Calculated properties

At the RPBE ΔSCF on r2SCAN+rVV10 geometries level, a surface Co atom (bonded to 9 Co, and to S of the adsorbate; 0.1 Å above the adsorbate-free surface's top heavy atom; one of 2 alike) beside reacted BuSH (split into C4H9S (on Co) and H (on Co)) on adsorbate-free Co(0001) (θ = 1.19 nm⁻²) (remark: its lab check passed, but had no case like this; other products may be lower; about the mean of a spin-split line) shows a Co 2p3/2 BE shift from the substrate signal of -0.17 eV.

At the RPBE ΔSCF on r2SCAN+rVV10 geometries level, a Co atom (in C4CoO4; bonded to 4 C, and to Si of the surface; Co-C 1.75 to 2.02 Å, Co-surface Si 2.28 Å) of reacted Co2(CO)8 (split into 2 × C4CoO4 (on Co and Si)) on clean Si-Co-Si trilayer-terminated CoSi$_2$(111) (θ = 0.91 nm⁻²) (remark: not checked against measurements; other products may be lower; less sure for a transition metal in a compound) shows a vacuum-referenced Co 2p3/2 binding-energy shift (work function of the adsorbate-free surface added) vs. gas-phase Co$_2$(CO)$_8$ (Co bonded to 5 C and Co) of -2.37 eV.